At the GGA-PBEsol level, Zr<sub>3</sub>Ti<sub>2</sub>N<sub>5</sub>(010) in Immm (4.4 Å thick layer) shows a surface energy σ of 1.55 J/m².
According to SG4, a 2D form of SnTeS<sub>4</sub> in C2/m (5 layers thick) (remark: doubtful: the cell may not be fully relaxed) has a VBM depth below vacuum of 5.69 eV.
At the r2SCAN+rVV10 level, a neutral Li interstitial in Ga5AlPSb5 in P1 (24-atom cell) shows a theoretical electronic gap between occupied and empty levels of 0.000 eV.
According to GGA-PBEsol, Au<sub>3</sub>Ag<sub>3</sub>Ga in P6<sub>3</sub>/m has a ΔE<sub>f</sub> of -0.07 eV/atom.
At the HSE12s level, Ti4MoC5 in R-3m shows an average DOS within approximately ±0.4 eV of the Fermi level of 0.178 states/eV per atom.
At the SevenNet-l3i5 (machine-learned potential) level, ZrTi2PdNi3P4 in Pm shows a ΔE<sub>f</sub> of -0.99 eV/atom.
According to HISS, Nb<sub>3</sub>Ru<sub>4</sub>Al(110) in P4/mmm (6.5 Å thick layer) has a theoretical bandgap energy of 0.00 eV.
At the GGA-PBEsol level, Li2BaCd2Si2 in C2/m shows a V/N of 21.5 A^3/atom.
At the OFR2 level, a neutral Cr vacancy in CrFeCo2 in P4/mmm (32-atom cell) (remark: doubtful) shows an average DOS within approximately ±0.4 eV of the Fermi level of 0.888 states/eV per atom, a spin polarization around the Fermi energy of -75.35 %, a total magnetization of the cell of 19.95 μ_B and a highest spin magnetic moment among all atomic sites of 3.011 μ_B.
According to BEEF-vdW, Sr<sub>3</sub>Au<sub>2</sub>In<sub>7</sub>(100) in C2/m (15.0 Å thick layer) (remark: doubtful) has an average DOS within approximately ±0.2 eV of the Fermi level of 0.505 states/eV per atom.
According to HSE, Nb<sub>6</sub>Al<sub>7</sub> in R-3m has an average DOS within approximately ±0.4 eV of the Fermi level of 0.482 states/eV per atom.
At the MACE-MPA-0+D3(BJ) (machine-learned potential) level, a neutral In-site vacancy (V<sub>In</sub>) (site 3 of 3) in In<sub>3</sub>Ga<sub>3</sub>As<sub>4</sub>Sb<sub>2</sub> in Pm (vs. pure elements, 24 atoms/cell) shows a formation energy of 1.12 eV.